reidite (ZrSiO4) [I4_1/a] (+0.8% equibiaxial strain in (001)) was studied in PET-OMAD-S+D3(BJ) (machine-learned potential), where its ΔE vs. the undeformed cell equals 1.875 meV/atom and its mean in-plane stress (negative in compression) equals 3.873 GPa.